We ran MACE-MPA-0 (machine-learned potential) on WIr3O8 in Cmmm and found that its shear modulus (Hill average) is 74.93 GPa and its Young's modulus (Hill average) is 204.2 GPa. We ran PET-OMat-S (machine-learned potential) on Ru4IrNi3 in No. 42 and found that its shear modulus (Hill average) is 111.6 GPa, its Young's modulus (Hill average) is 292.4 GPa, its Poisson's ratio (Hill average) is 0.310, its longitudinal speed of sound in a polycrystal is 5.714 km/s, its transverse speed of sound in a polycrystal is 2.995 km/s and its elastic Debye temperature is 425.3 K. We ran PBEsol on SnSiO4 in No. 216 and found that its shear modulus (Hill average) is 22.69 GPa, its Young's modulus (Hill average) is 63.66 GPa, its elastic constant C11 is 124.3 GPa, its elastic constant C12 is 101.9 GPa and its elastic constant C44 is 36.27 GPa. We ran PET-OMAD-S (machine-learned potential) on Mg2PbPBr3 in P4/mmm and found that its shear modulus (Hill average) is 22.82 GPa, its Young's modulus (Hill average) is 58.11 GPa, its elastic constant C11 is 100.2 GPa, its elastic constant C12 is 18.25 GPa, its elastic constant C13 is 16.77 GPa and its elastic constant C33 is 81.87 GPa. We ran SevenNet-0 (machine-learned potential) on Ag2ZnPbS4 in I-42m and found that its shear modulus (Hill average) is 6.95 GPa, its Young's modulus (Hill average) is 20.03 GPa, its elastic constant C11 is 62.75 GPa, its elastic constant C12 is 54.72 GPa, its elastic constant C13 is 53.65 GPa and its elastic constant C33 is 61.59 GPa. We ran GFN1-xTB (tight binding) on In3AlN4 in Pm and found that its shear modulus (Hill average) is 31.99 GPa, its Young's modulus (Hill average) is 84.71 GPa, its Poisson's ratio (Hill average) is 0.324, its Vickers hardness (empirical estimate) is 4.830 GPa, its longitudinal speed of sound in a polycrystal is 4.717 km/s and its transverse speed of sound in a polycrystal is 2.405 km/s. We ran MACE-MPA-0 (machine-learned potential) on In2GaSb2As in Imm2 and found that its shear modulus (Hill average) is 19.72 GPa, its Young's modulus (Hill average) is 51.43 GPa, its Poisson's ratio (Hill average) is 0.304, its Vickers hardness (empirical estimate) is 2.977 GPa, its longitudinal speed of sound in a polycrystal is 3.609 km/s and its transverse speed of sound in a polycrystal is 1.915 km/s. When TlNa2 in No. 191 is calculated with PBEsol, the shear modulus (Hill average) is 7.08 GPa, the Young's modulus (Hill average) is 18.54 GPa, the elastic constant C11 is 28.89 GPa, the elastic constant C12 is 11.91 GPa, the elastic constant C13 is 3.62 GPa and the elastic constant C33 is 52.19 GPa. When Pb2CGe in No. 160 is calculated with PET-OMAD-S (machine-learned potential), the shear modulus (Hill average) is 18.51 GPa, the Young's modulus (Hill average) is 49.51 GPa, the elastic constant C11 is 71.10 GPa, the elastic constant C12 is 36.93 GPa, the elastic constant C13 is 38.42 GPa and the elastic constant C33 is 90.04 GPa. We ran PET-OMAD-S (machine-learned potential) on InGaAlSb3 in P1 (P1 order with 62% unlike pairs) and found that its shear modulus (Hill average) is 23.69 GPa, its Young's modulus (Hill average) is 60.60 GPa, its highest zone-centre vibration of the computed cell is 302.5 cm⁻¹, its energy relative to the Cm order is 0.317 meV/atom, its Poisson's ratio (Hill average) is 0.279 and its Vickers hardness (empirical estimate) is 3.577 GPa. We ran PET-OMat-S (machine-learned potential) on GeSi5 in No. 156 and found that its shear modulus (Hill average) is 58.28 GPa, its Young's modulus (Hill average) is 141.6 GPa, its elastic constant C11 is 168.2 GPa, its elastic constant C12 is 44.82 GPa, its elastic constant C13 is 35.26 GPa and its elastic constant C33 is 176.2 GPa. We ran MACE-MPA-0 (machine-learned potential) on Mg4CdO5 in R-3m and found that its shear modulus (Hill average) is 87.78 GPa, its Young's modulus (Hill average) is 219.2 GPa, its elastic constant C11 is 272.8 GPa, its elastic constant C12 is 83.34 GPa, its elastic constant C13 is 75.52 GPa and its elastic constant C33 is 293.7 GPa.